Calculated properties

Within CCSD(T)//ωB97X-D3(BJ), the gas-phase dissociative ionization e⁻ + SnMe2(CF3) → SnMe2 + CF3⁺ + 2 e⁻ (remark: not checked against measurements) is found to have a thermochemical threshold energy at 0 K of 10.75 eV.
Within r2SCAN+rVV10, the reaction O-H* + ZnMe2 → O-ZnMe* + CH4 (first ligand exchange) on hydroxylated rutile SnO2(110) with 4.7 on-top OH and 4.7 bridging OH per square nanometre (1.29 nm² supercell) (remark: this method missed its lab check on barriers; sensitive to the slab's thickness) is found to have an activation barrier (from the adsorbed state) of 0.37 eV, a transition-state energy (relative to the separated reactants) of -0.14 eV, a reverse barrier (from the adsorbed products) of 1.71 eV and an overall barrier (largest rise from any state to a later one, desorption included) of 0.37 eV.